Relaxed structures from a DFT study of interstitial H near the interface of SiO2 on Si(001) (model 2)

They can include metastable forms and reference structures, such as a clean host or a free molecule. Learned potentials proposed many of the starting structures, and made any amorphous part.

A periodic cell (H7O84Si167, charge +1), relaxed in r2SCAN:
258
Lattice="12.1738 0 0 0 12.1738 0 0.0833 -0.0539 29.9199" pbc="T T T"
H 12.126 8.179 0.06
Si 9.068 6.947 0.21
Si 7.032 10.747 0.545
Si 4.11 5.246 0.667
O 7.853 7.934 0.663
Si 0.937 0.408 0.82
O 8.602 5.576 0.935
H 3.529 1.228 1.123
Si 10.064 3.008 1.094
O 3.868 6.797 1.06
Si 11.165 7.753 1.092
O 2.046 11.421 1.144
Si 4.915 1.757 1.22
Si 0.027 4.094 1.218
Si 10.912 11.643 1.261
Si 7.318 8.84 1.941
O 2.987 9.097 1.889
Si 6.149 0.052 2.215
Si 8.735 4.588 2.234
Si 1.135 2.333 2.301
Si 4.739 3.756 2.37
Si 3.542 7.647 2.415
Si 9.922 1.149 2.485
Si 12.055 6.065 2.463
Si 10.994 9.652 2.466
Si 2.514 10.562 2.455
Si 6.739 4.268 3.537
Si 5.589 7.996 3.508
Si 7.931 0.658 3.639
Si 9.034 9.184 3.622
Si 4.355 11.494 3.616
Si 2.96 3.002 3.681
Si 1.797 6.671 3.705
Si 10.275 5.454 3.823
Si 0.637 10.219 3.829
Si 11.648 1.809 3.878
Si 6.13 6.121 4.898
Si 3.678 1.16 4.978
Si 7.308 2.473 4.994
Si 9.639 7.345 5.046
Si 4.939 9.71 5.017
Si 8.492 10.989 5.019
Si 2.392 4.834 5.053
Si 0.049 12.102 5.131
Si 10.972 3.651 5.161
Si 1.222 8.425 5.169
Si 4.292 5.473 6.311
Si 1.895 0.558 6.42
Si 5.488 1.823 6.354
Si 9.111 3.029 6.429
Si 7.856 6.698 6.406
Si 11.501 7.882 6.434
Si 3.104 9.088 6.404
Si 6.705 10.354 6.407
Si 10.335 11.534 6.405
Si 0.618 4.265 6.488
Si 6.096 0.005 7.743
Si 4.881 3.652 7.72
Si 3.681 7.265 7.747
Si 9.738 1.187 7.765
Si 1.25 2.392 7.774
Si 8.498 4.867 7.768
Si 12.142 6.083 7.819
Si 7.278 8.524 7.771
Si 10.937 9.722 7.783
Si 2.485 10.913 7.776
Si 7.921 0.577 9.116
Si 11.585 1.77 9.121
Si 3.067 3.028 9.12
Si 6.686 4.243 9.131
Si 1.834 6.707 9.122
Si 5.464 7.91 9.137
Si 9.108 9.113 9.127
Si 0.622 10.326 9.114
Si 4.293 11.563 9.125
Si 10.319 5.454 9.156
Si 3.667 1.193 10.498
Si 7.289 2.383 10.472
Si 10.943 3.591 10.466
Si 2.443 4.867 10.457
Si 6.095 6.092 10.484
Si 9.723 7.309 10.491
Si 1.228 8.529 10.506
Si 4.871 9.749 10.497
Si 8.526 10.937 10.496
Si 12.195 12.125 10.513
Si 9.119 2.951 11.82
Si 0.604 4.239 11.787
Si 4.268 5.474 11.826
Si 11.544 7.934 11.848
Si 1.858 0.551 11.881
Si 5.484 1.78 11.871
Si 7.91 6.723 11.856
Si 3.043 9.18 11.871
Si 6.696 10.361 11.851
Si 10.364 11.496 11.874
Si 1.251 2.432 13.14
Si 8.493 4.814 13.097
Si 12.126 6.065 13.12
Si 3.686 7.332 13.149
Si 9.71 1.123 13.217
Si 4.904 3.646 13.179
Si 7.347 8.589 13.227
Si 10.979 9.709 13.324
Si 6.034 12.118 13.271
Si 2.43 10.93 13.362
Si 11.606 1.778 14.45
Si 1.79 6.735 14.383
Si 3.085 3.014 14.505
Si 6.738 4.252 14.537
Si 10.278 5.422 14.454
Si 5.515 7.95 14.522
Si 7.87 0.507 14.607
Si 9.133 9.172 14.709
Si 0.587 10.334 14.777
Si 4.266 11.492 14.759
Si 2.575 4.986 15.673
Si 10.947 3.587 15.766
Si 6.343 6.186 15.82
Si 9.371 7.097 15.844
Si 7.4 2.432 15.862
Si 12.145 0.132 16.03
Si 3.672 1.269 15.983
Si 1.171 8.339 16.003
Si 4.86 9.562 16.123
Si 8.485 10.978 16.173
O 7.865 6.636 16.443
Si 0.679 4.325 16.867
Si 4.227 6.017 17.055
Si 11.43 7.328 17.106
Si 5.576 1.97 17.219
Si 9.347 2.594 17.203
Si 10.098 0.277 17.257
Si 3.23 8.213 17.32
Si 1.811 0.831 17.368
Si 6.744 9.942 17.553
O 12.161 5.775 17.687
O 5.329 3.318 18.099
H 2.19 11.856 18.228
O 6.035 0.836 18.278
Si 1.484 2.91 18.522
O 11.278 7.82 18.644
O 9.158 3.378 18.658
Si 4.27 4.374 18.715
H 12.084 5.74 18.655
O 3.016 8.524 18.921
O 2.891 3.567 19.032
O 10.084 10.105 19.038
Si 6.029 11.586 19.032
Si 7.221 8.394 19.39
Si 10.541 11.625 19.384
O 6.243 7.082 19.491
O 8.791 7.912 19.534
Si 10.244 8.616 19.601
O 4.541 11.343 19.632
O 0.439 3.003 19.763
O 12.107 11.7 19.848
O 4.848 4.913 20.122
Si 8.91 3.175 20.255
O 7.079 11.649 20.269
O 7.934 1.915 20.478
Si 2.954 8.328 20.533
H 6.909 9.192 20.596
Si 5.376 6.339 20.669
O 9.662 12.118 20.654
O 2.362 0.025 20.813
O 1.444 7.91 20.943
Si 8.149 0.409 21.03
O 10.319 2.844 20.97
O 8.247 4.463 20.979
O 4.077 7.254 21.016
O 10.991 8.698 21.016
Si 3.683 11.263 20.997
Si 11.907 2.758 21.2
O 3.254 9.732 21.249
Si 0.787 12.101 21.181
O 0.223 1.327 21.75
O 11.723 6.381 21.794
Si 12.213 7.922 21.756
O 6.323 5.977 21.935
O 4.592 11.72 22.239
O 0.134 3.869 22.278
Si 7.347 4.765 22.314
O 0.658 10.974 22.3
H 7.972 0.315 22.48
O 6.593 3.391 22.742
Si 12.015 5.296 22.954
O 0.146 8.631 23.21
O 8.253 5.209 23.582
Si 12.233 10.214 23.583
O 1.156 5.802 23.717
Si 4.613 0.009 23.786
O 4.968 1.576 23.767
O 10.718 10.744 23.79
O 10.812 5.306 24.008
Si 6.123 2.635 24.103
O 3.15 11.907 24.418
Si 9.431 4.782 24.62
O 5.722 11.402 24.645
O 9.566 3.169 24.724
O 7.346 1.845 24.828
O 8.215 10.639 24.772
O 0.97 10.51 24.889
O 3.246 5.212 24.997
O 5.613 6.356 24.956
O 6.328 8.88 24.954
Si 9.734 11.093 25.032
O 5.512 3.751 25.084
O 9.681 0.535 25.232
Si 1.665 5.406 25.189
Si 8.849 1.911 25.445
Si 6.739 10.388 25.36
Si 4.75 5.098 25.5
Si 2.399 10.983 25.506
O 0.976 3.981 25.595
Si 6.054 7.602 25.886
O 3.317 9.708 25.889
O 9.207 5.452 26.076
O 1.299 6.621 26.198
O 10.318 10.174 26.224
O 2.925 2.481 26.525
O 7.388 7.245 26.724
O 0.462 1.558 26.814
Si 1.386 2.914 26.756
O 4.863 7.907 26.935
O 2.169 11.768 26.896
O 8.781 2.233 27.023
O 6.687 10.531 26.991
O 4.729 5.159 27.116
H 3.625 2.618 27.174
Si 8.28 6.02 27.278
Si 3.738 8.996 27.293
O 12.028 8.501 27.494
Si 1.102 7.43 27.592
Si 11.139 9.872 27.573
Si 0.909 0.236 27.674
O 7.305 4.809 27.757
O 12.017 11.21 27.848
O 2.434 8.296 27.939
O 5.431 2.913 28.078
O 1.154 3.695 28.136
Si 5.77 4.506 28.151
O 5.514 0.292 28.265
O 4.425 10.055 28.323
Si 5.841 10.865 28.363
O 9.285 0.149 28.495
Si 8.881 1.719 28.537
O 9.156 6.583 28.524
O 0.923 6.277 28.734
O 10.014 9.785 28.762
Si 5.868 1.673 29.041
O 1.272 0.75 29.171
O 7.462 1.823 29.297
Si 1.315 4.784 29.296
O 9.885 2.643 29.404
O 5.494 5.122 29.611
Si 9.397 11.091 29.583
O 2.884 4.717 29.756

A periodic cell (H7O84Si167, charge +1), relaxed in r2SCAN:
258
Lattice="12.1738 0 0 0 12.1738 0 0.0833 -0.0539 29.9199" pbc="T T T"
H 12.121 8.178 0.061
Si 9.067 6.954 0.221
Si 7.029 10.751 0.546
Si 4.101 5.248 0.674
O 7.85 7.94 0.668
Si 0.934 0.41 0.822
O 8.597 5.583 0.943
H 3.529 1.231 1.123
Si 10.059 3.01 1.095
O 3.853 6.798 1.063
Si 11.163 7.757 1.098
O 2.044 11.424 1.149
Si 4.913 1.762 1.224
Si 0.02 4.099 1.225
Si 10.909 11.646 1.262
Si 7.313 8.846 1.944
O 2.982 9.101 1.893
Si 6.147 0.056 2.217
Si 8.73 4.59 2.238
Si 1.131 2.336 2.302
Si 4.734 3.759 2.376
Si 3.536 7.65 2.418
Si 9.919 1.152 2.486
Si 12.051 6.069 2.469
Si 10.992 9.658 2.469
Si 2.511 10.566 2.459
Si 6.734 4.272 3.54
Si 5.585 8 3.508
Si 7.928 0.663 3.64
Si 9.03 9.19 3.624
Si 4.353 11.498 3.618
Si 2.954 3.005 3.683
Si 1.792 6.676 3.709
Si 10.27 5.458 3.826
Si 0.633 10.225 3.832
Si 11.645 1.814 3.879
Si 6.126 6.127 4.898
Si 3.675 1.164 4.978
Si 7.305 2.478 4.996
Si 9.634 7.351 5.047
Si 4.936 9.713 5.017
Si 8.489 10.994 5.021
Si 2.389 4.838 5.054
Si 0.046 12.108 5.132
Si 10.969 3.657 5.162
Si 1.217 8.431 5.17
Si 4.288 5.48 6.31
Si 1.892 0.565 6.42
Si 5.483 1.829 6.354
Si 9.108 3.036 6.43
Si 7.852 6.704 6.406
Si 11.497 7.888 6.434
Si 3.099 9.095 6.403
Si 6.701 10.359 6.407
Si 10.333 11.541 6.405
Si 0.615 4.272 6.489
Si 6.092 0.01 7.741
Si 4.879 3.66 7.718
Si 3.673 7.272 7.744
Si 9.736 1.195 7.763
Si 1.248 2.4 7.773
Si 8.496 4.875 7.768
Si 12.138 6.091 7.82
Si 7.274 8.529 7.77
Si 10.935 9.729 7.781
Si 2.481 10.92 7.774
Si 7.918 0.584 9.11
Si 11.583 1.779 9.119
Si 3.065 3.038 9.117
Si 6.684 4.251 9.129
Si 1.829 6.716 9.123
Si 5.455 7.918 9.131
Si 9.106 9.119 9.122
Si 0.62 10.333 9.112
Si 4.288 11.569 9.124
Si 10.316 5.463 9.158
Si 3.668 1.204 10.492
Si 7.289 2.389 10.465
Si 10.942 3.599 10.465
Si 2.438 4.875 10.458
Si 6.086 6.102 10.475
Si 9.723 7.319 10.492
Si 1.222 8.538 10.507
Si 4.863 9.753 10.496
Si 8.523 10.943 10.486
Si 12.195 12.133 10.508
Si 9.118 2.957 11.815
Si 0.6 4.249 11.79
Si 4.265 5.481 11.823
Si 7.897 6.741 11.842
Si 6.693 10.367 11.838
Si 1.861 0.561 11.872
Si 5.487 1.787 11.865
Si 11.543 7.945 11.855
Si 3.037 9.182 11.876
Si 10.362 11.496 11.861
Si 1.247 2.435 13.135
Si 8.476 4.832 13.069
Si 12.12 6.072 13.127
Si 9.709 1.119 13.203
Si 4.904 3.651 13.173
Si 3.68 7.33 13.156
Si 7.346 8.607 13.22
Si 10.973 9.724 13.328
Si 6.038 12.124 13.261
Si 2.431 10.948 13.355
Si 11.599 1.776 14.439
Si 10.238 5.46 14.431
Si 1.786 6.738 14.403
Si 3.086 3.01 14.497
Si 6.737 4.27 14.525
Si 5.515 7.966 14.516
Si 7.875 0.506 14.598
Si 9.126 9.178 14.711
Si 4.278 11.489 14.75
Si 0.597 10.349 14.768
Si 10.882 3.59 15.7
Si 2.615 4.968 15.686
Si 7.409 2.441 15.831
Si 6.361 6.209 15.807
Si 9.39 7.128 15.871
Si 12.123 0.137 16.036
Si 3.704 1.272 15.972
Si 1.152 8.364 15.998
Si 4.862 9.57 16.131
Si 8.477 10.987 16.178
O 7.866 6.657 16.444
Si 0.548 4.583 16.68
Si 4.246 6.059 17.038
Si 11.465 7.308 17.135
Si 5.606 1.985 17.206
Si 9.334 2.602 17.196
Si 10.085 0.278 17.287
Si 1.856 0.736 17.339
Si 3.208 8.236 17.311
O 12.135 5.843 17.515
Si 6.739 9.957 17.571
H 0.672 3.484 17.818
O 5.372 3.34 18.083
H 2.22 11.738 18.173
O 6.061 0.854 18.268
O 9.117 3.397 18.636
O 11.325 7.968 18.6
Si 1.648 2.647 18.743
Si 4.321 4.414 18.672
O 2.926 3.588 18.925
O 3.003 8.515 18.919
Si 6.014 11.614 19.044
O 9.987 10.13 19.149
Si 7.259 8.385 19.378
Si 10.495 11.638 19.438
O 6.247 7.097 19.491
O 8.816 7.862 19.475
Si 10.249 8.612 19.597
O 4.506 11.432 19.628
O 12.067 11.719 19.887
O 0.706 2.774 20.018
O 4.841 4.932 20.106
Si 8.941 3.189 20.241
O 7.047 11.688 20.293
O 7.944 1.951 20.497
Si 2.948 8.33 20.533
H 6.998 9.188 20.595
O 9.635 -0.013 20.709
Si 5.383 6.352 20.668
O 2.31 0.047 20.845
O 10.397 2.826 20.848
O 8.315 4.467 21.015
O 4.088 7.271 21.022
O 1.453 7.911 20.98
O 10.974 8.634 21.028
Si 3.653 11.294 20.996
Si 8.117 0.444 21.06
O 3.258 9.752 21.216
Si 0.739 12.056 21.244
Si 11.918 2.661 21.325
O 11.747 6.32 21.8
Si 12.205 7.87 21.762
O 0.11 1.21 21.927
O 6.34 5.965 21.92
O 4.561 11.745 22.238
Si 7.37 4.765 22.321
O 0.671 10.857 22.289
O 0.07 3.791 22.399
H 7.916 0.358 22.507
O 6.607 3.393 22.746
Si 12.009 5.269 22.992
O 0.107 8.56 23.235
O 8.253 5.217 23.603
Si 12.227 10.145 23.593
O 1.17 5.765 23.725
Si 4.604 0.016 23.791
O 4.972 1.581 23.778
O 10.726 10.722 23.794
Si 6.136 2.636 24.107
O 10.813 5.339 24.053
O 3.142 11.909 24.427
Si 9.432 4.789 24.64
O 5.718 11.395 24.629
O 9.573 3.173 24.721
O 7.358 1.841 24.827
O 8.215 10.649 24.774
O 0.977 10.465 24.886
O 3.258 5.196 25.01
O 5.618 6.359 24.959
O 6.338 8.88 24.962
Si 9.741 11.089 25.03
O 5.532 3.752 25.093
O 9.696 0.534 25.221
Si 1.677 5.389 25.202
Si 8.863 1.909 25.441
Si 6.738 10.393 25.359
Si 4.764 5.097 25.507
Si 2.397 10.966 25.504
O 0.989 3.967 25.613
Si 6.059 7.602 25.894
O 3.331 9.703 25.887
O 9.202 5.44 26.101
O 1.307 6.611 26.202
O 10.316 10.173 26.228
O 2.924 2.45 26.571
O 7.389 7.242 26.737
O 0.459 1.546 26.819
Si 1.386 2.901 26.777
O 4.868 7.906 26.943
O 2.155 11.744 26.895
O 8.794 2.229 27.019
O 6.68 10.543 26.988
O 4.741 5.163 27.122
H 3.631 2.64 27.198
Si 8.28 6.019 27.298
Si 3.741 8.994 27.296
O 12.025 8.494 27.495
Si 1.103 7.426 27.592
Si 11.134 9.865 27.578
Si 0.906 0.224 27.679
O 7.309 4.809 27.786
O 2.432 8.297 27.936
O 12.01 11.202 27.86
O 5.427 2.918 28.088
O 1.139 3.687 28.151
Si 5.772 4.509 28.166
O 5.504 0.295 28.269
O 4.423 10.054 28.327
Si 5.837 10.869 28.364
O 9.285 0.147 28.495
Si 8.883 1.717 28.535
O 9.161 6.59 28.536
O 0.924 6.276 28.737
O 10.007 9.779 28.766
Si 5.866 1.675 29.045
O 1.274 0.743 29.172
O 7.461 1.821 29.29
Si 1.309 4.783 29.303
O 9.882 2.643 29.405
O 5.488 5.127 29.623
Si 9.395 11.09 29.585
O 2.88 4.712 29.758

A periodic cell (H7O84Si167, charge -1), relaxed in r2SCAN:
258
Lattice="12.1738 0 0 0 12.1738 0 0.0833 -0.0539 29.9199" pbc="T T T"
H 12.11 8.183 0.055
Si 9.06 6.955 0.219
Si 7.014 10.749 0.538
Si 4.096 5.247 0.68
O 7.841 7.936 0.668
Si 0.93 0.406 0.816
O 8.597 5.578 0.933
H 3.522 1.232 1.117
Si 10.052 3.008 1.086
O 3.852 6.8 1.06
Si 11.159 7.757 1.096
O 2.04 11.421 1.143
Si 4.907 1.761 1.223
Si 0.015 4.096 1.225
Si 10.902 11.641 1.252
Si 7.307 8.847 1.945
O 2.981 9.1 1.884
Si 6.141 0.054 2.214
Si 8.729 4.589 2.234
Si 1.129 2.333 2.297
Si 4.73 3.757 2.377
Si 3.534 7.651 2.418
Si 9.916 1.149 2.477
Si 12.05 6.068 2.466
Si 10.989 9.658 2.466
Si 2.508 10.564 2.457
Si 6.735 4.272 3.536
Si 5.582 8 3.507
Si 7.927 0.66 3.634
Si 9.027 9.189 3.621
Si 4.348 11.495 3.615
Si 2.951 3.002 3.684
Si 1.792 6.675 3.707
Si 10.269 5.457 3.823
Si 0.632 10.223 3.829
Si 11.642 1.81 3.873
Si 6.129 6.126 4.897
Si 3.675 1.161 4.976
Si 7.308 2.476 4.99
Si 9.636 7.349 5.045
Si 4.937 9.714 5.017
Si 8.491 10.993 5.018
Si 2.39 4.837 5.053
Si 0.046 12.106 5.13
Si 10.972 3.654 5.158
Si 1.218 8.43 5.169
Si 5.487 1.826 6.348
Si 4.292 5.478 6.308
Si 1.893 0.562 6.418
Si 9.112 3.031 6.426
Si 7.856 6.702 6.406
Si 11.499 7.886 6.434
Si 3.101 9.093 6.403
Si 6.705 10.357 6.404
Si 10.334 11.538 6.405
Si 0.617 4.268 6.487
Si 6.1 0.01 7.737
Si 4.884 3.655 7.713
Si 3.682 7.272 7.744
Si 9.74 1.192 7.764
Si 1.253 2.398 7.773
Si 8.503 4.87 7.765
Si 12.144 6.087 7.818
Si 7.283 8.529 7.769
Si 10.937 9.727 7.783
Si 2.485 10.92 7.774
Si 7.923 0.582 9.113
Si 11.588 1.777 9.12
Si 3.073 3.035 9.115
Si 6.691 4.24 9.122
Si 1.838 6.712 9.119
Si 5.468 7.916 9.13
Si 9.11 9.118 9.13
Si 0.624 10.333 9.113
Si 4.298 11.571 9.117
Si 10.322 5.456 9.155
Si 3.682 1.203 10.491
Si 7.296 2.386 10.471
Si 10.948 3.595 10.468
Si 2.45 4.873 10.456
Si 6.098 6.09 10.465
Si 9.729 7.31 10.491
Si 1.234 8.536 10.501
Si 4.881 9.76 10.488
Si 8.533 10.948 10.495
Si 0.029 12.134 10.511
Si 9.125 2.951 11.822
Si 0.612 4.244 11.785
Si 4.283 5.473 11.819
Si 7.906 6.709 11.839
Si 11.555 7.937 11.846
Si 6.7 10.379 11.848
Si 1.875 0.566 11.866
Si 5.492 1.793 11.875
Si 3.056 9.187 11.859
Si 10.371 11.51 11.874
Si 1.268 2.437 13.134
Si 8.487 4.811 13.095
Si 12.129 6.067 13.12
Si 3.695 7.333 13.132
Si 9.724 1.133 13.23
Si 4.925 3.659 13.191
Si 7.348 8.582 13.189
Si 10.991 9.719 13.313
Si 2.451 10.947 13.339
Si 6.059 12.143 13.284
Si 10.277 5.405 14.44
Si 1.81 6.729 14.369
Si 11.626 1.798 14.453
Si 3.094 3.04 14.502
Si 5.526 7.952 14.5
Si 7.885 0.545 14.634
Si 6.768 4.209 14.568
Si 9.131 9.131 14.66
Si 0.62 10.351 14.748
Si 4.275 11.522 14.755
Si 2.557 4.986 15.697
Si 10.989 3.607 15.76
Si 6.371 6.187 15.794
Si 9.414 7.095 15.839
Si 1.168 8.35 15.949
Si 12.171 0.132 16.004
Si 3.691 1.307 15.985
Si 7.551 2.464 15.956
Si 4.862 9.573 16.101
Si 8.49 10.92 16.107
O 7.879 6.658 16.413
Si 0.612 4.502 16.941
Si 4.248 6.047 17.011
Si 11.488 7.304 17.102
Si 10.091 0.177 17.162
Si 5.637 2.017 17.173
Si 1.794 0.926 17.349
Si 3.216 8.226 17.267
Si 9.641 2.57 17.413
Si 6.746 9.963 17.529
O 12.13 5.88 17.599
O 5.379 3.369 18.052
H 2.176 11.968 18.233
O 6.006 0.872 18.268
H 10.92 2.366 18.272
Si 1.462 3.029 18.523
O 11.315 8.149 18.476
O 8.865 3.417 18.667
Si 4.309 4.409 18.666
O 2.995 8.538 18.874
O 2.941 3.594 18.957
Si 6.033 11.626 19.014
Si 7.279 8.391 19.327
O 9.818 10.154 19.266
Si 10.481 11.634 19.334
O 8.821 7.803 19.374
O 6.235 7.139 19.5
Si 10.211 8.627 19.533
O 4.544 11.363 19.626
O 12.052 11.61 19.819
O 0.635 3.057 19.92
O 4.881 4.939 20.091
Si 8.845 3.258 20.272
O 7.079 11.73 20.255
Si 2.922 8.334 20.478
O 9.672 0.17 20.554
Si 5.361 6.374 20.648
H 7.102 9.207 20.552
O 7.879 2.026 20.687
O 2.306 0.025 20.788
O 10.326 2.984 20.869
O 1.424 7.904 20.913
Si 8.153 0.475 21.03
O 8.224 4.549 21.047
O 4.043 7.268 20.984
O 10.939 8.58 20.966
Si 3.639 11.274 20.955
Si 0.72 12.082 21.13
Si 11.884 2.771 21.194
O 3.219 9.74 21.204
O 0.093 1.281 21.701
Si 12.185 7.864 21.7
O 11.744 6.313 21.792
O 6.269 6.039 21.96
O 4.528 11.73 22.222
Si 7.296 4.833 22.346
O 0.632 10.969 22.281
O 12.228 3.777 22.408
H 8.034 0.223 22.471
O 6.519 3.473 22.791
Si 11.987 5.254 22.973
O 0.101 8.602 23.155
Si 12.206 10.18 23.534
O 8.194 5.257 23.64
O 1.135 5.763 23.735
Si 4.578 0.01 23.762
O 4.945 1.576 23.769
O 10.694 10.721 23.779
O 10.78 5.347 24.032
Si 6.086 2.651 24.113
O 3.124 11.911 24.422
Si 9.4 4.808 24.627
O 5.691 11.389 24.613
O 9.535 3.19 24.721
O 7.321 1.856 24.819
O 8.192 10.637 24.773
O 0.948 10.463 24.852
O 3.222 5.206 25.042
O 5.595 6.339 24.977
O 6.31 8.871 24.955
Si 9.715 11.094 25.01
O 5.464 3.72 25.149
O 9.657 0.54 25.206
Si 1.637 5.391 25.205
Si 6.709 10.389 25.341
Si 8.827 1.919 25.423
Si 4.728 5.089 25.53
Si 2.363 10.961 25.475
O 0.96 3.967 25.629
Si 6.035 7.597 25.891
O 3.297 9.697 25.871
O 9.198 5.453 26.103
O 1.265 6.614 26.206
O 10.296 10.191 26.22
O 2.894 2.425 26.585
O 7.367 7.247 26.738
O 0.432 1.547 26.827
Si 1.363 2.898 26.784
O 4.843 7.911 26.938
O 2.12 11.732 26.873
O 8.768 2.225 27.009
O 6.651 10.54 26.973
O 4.713 5.173 27.147
H 3.616 2.659 27.179
Si 8.267 6.026 27.291
Si 3.713 9.001 27.282
O 11.999 8.499 27.495
Si 1.076 7.43 27.593
Si 11.108 9.871 27.569
Si 0.888 0.219 27.673
O 7.293 4.815 27.779
O 2.408 8.302 27.931
O 11.987 11.203 27.866
O 5.415 2.922 28.09
O 1.129 3.685 28.162
Si 5.759 4.513 28.171
O 5.491 0.298 28.264
O 4.396 10.064 28.311
Si 5.816 10.87 28.352
O 9.272 0.151 28.491
Si 8.869 1.72 28.525
O 9.145 6.598 28.532
O 0.912 6.278 28.74
O 9.98 9.781 28.755
Si 5.853 1.676 29.044
O 1.274 0.732 29.164
O 7.449 1.823 29.286
Si 1.302 4.786 29.309
O 9.869 2.648 29.393
O 5.488 5.124 29.633
Si 9.378 11.092 29.581
O 2.876 4.719 29.755
